Computed values

| compound | space group | system | method | remark | result | experimental value |
|---|---|---|---|---|---|---|
| monoclinic InBiSc2Te6 | Pm | - | DFT (LDA) | doubtful: it includes the strain energy of another functional's geometry | formation energy per atom -0.69 eV/atom | - |
| W2SSe3 | C2/m | - | HSE06@PBE | - | calculated Eg (direct) 1.799 eV | - |
| monoclinic InAlAsP | Cm | - | r2SCAN+D3(BJ) | doubtful: it includes the strain energy of another functional's geometry | ΔE_mix vs. Cm InAlAs2 and Cm InAlP2 3.251 meV per atom | - |
| trigonal MgCdSe2 | P3m1 | Zn(Cd), substituted fraction x = 1/9 | HSE06@PBE | - | calculated width of the largest electronic gap close to EF 2.223 eV; calculated energy separation between the highest filled and lowest empty states 2.223 eV | - |
| Mo | Im-3m | (111) surface, 6.3 Å film | DFT-PBE | - | surface energy per unit area 3.12 J/m2 | Mo (Im-3m): mean surface energy 1.96 J/m² (solid-vapor, at the melting point) |
| tetragonal K2TaNbO6 | I4mm | - | DFT-PBE | - | calculated energy gap 1.68 eV | KTa0.5Nb0.5O3 (alloy): band gap 3.6 eV |
| orthorhombic barium hydride | Pnma | - | DFT-PBEsol | - | calculated energy gap 2.51 eV | - |
| trigonal Cu2InAlO4 | P-3m1 | neutral V(Cu), 32-atom simulation cell, with respect to the elemental phases | DFT-PBEsol | doubtful: it includes the strain energy of another functional's geometry | formation energy 1.28 eV | - |
| WGeSi | C2/m | - | PET-OMAD-S (machine-learned potential) | - | formation energy per atom -0.23 eV/atom | - |
| orthorhombic PdIrCo6 | Pmm2 | - | DFT-r2SCAN | - | density of electronic states g(E) within roughly 0.4 eV on either side of the Fermi level 0.799 states/eV per atom; spin polarization around the Fermi energy -55.02 %; maximum local spin moment 2.025 μB | - |
| YAlO3 | Pnma | (100) surface, 8.0 Å film | DFT-PBEsol | - | ionization potential (IP) 6.33 eV | - |
| wurtzite ZnS | P63mc | (10-10) surface, 13.1 Å film | DFT (LDA) | - | ionization potential (IP) 5.95 eV | ZnS (phase not stated): ionisation energy 7.5 eV (photothreshold) |
| Ti3CN2 | Immm | (001) surface, 18.2 Å film | WC | - | E_vac − EF 2.70 eV | - |
| HT-lithium cobalt oxide(11-20) slab | - | 5.6-Å-thick slab | MACE-MPA-0 (machine-learned potential) | - | surface energy per unit area 1.42 J/m2 | - |
| ZrSnS4 | P2/m | - | PBE+D3(BJ) | doubtful | arithmetic mean of the Voigt and Reuss shear moduli 20.89 GPa; VRH Young's modulus 52.28 GPa; Hill-averaged Poisson ratio 0.251 | - |
| trigonal WMo3SeTe7 | P3m1 | neutral V(Te) (site 1 of 7), simulation box of 36 atoms | DFT-r2SCAN | - | total spin moment per cell 2 μB; maximum local spin moment 0.618 μB | - |
| cubic SnOS | P213 | neutral Cu(i), 24-atom simulation cell, with respect to the elemental phases | revPBE+D3(BJ) | doubtful: it includes the strain energy of another functional's geometry | formation energy 1.61 eV | - |
| cubic Ta2ReRu(110) slab | Fm-3m | 6.8-Å-thick slab | SevenNet-l3i5 (machine-learned potential) | - | surface energy per unit area 2.19 J/m2 | - |
| K9Te3H2F | P-3m1 | Cl substituting for Te (site 2 of 2), 1 in 6 | WC | - | calculated width of the largest electronic gap close to EF 2.065 eV; calculated energy separation between the highest filled and lowest empty states 0.538 eV | - |
| Bi4SeTe5 | - | nanosheet | DFT-r2SCAN | - | calculated width of the largest electronic gap close to EF 1.147 eV; calculated energy separation between the highest filled and lowest empty states 1.147 eV | - |
| zincblende cadmium selenide | F-43m | Cl(Se), substituted fraction x = 1/16 | DFT-r2SCAN | - | substitutional energy 0.45 eV | - |
| LaRhO3 | Pnma | (001) surface, 10.9 Å film | DFT-r2SCAN | - | surface energy per unit area 1.54 J/m2 | - |
| tetragonal MnFe2Co | P4mm | - | rev-vdW-DF2 | - | density of electronic states g(E) within roughly 0.2 eV on either side of the Fermi level 0.795 states/eV per atom; ⟨vF⟩ 2.246 10⁵ m/s; spin polarization around the Fermi energy 52.37 %; maximum local spin moment 2.584 μB | - |
| wurtzite indium nitride(11-20) slab | - | 5.4-Å-thick slab | PW91 | - | ionization potential (IP) 5.26 eV | - |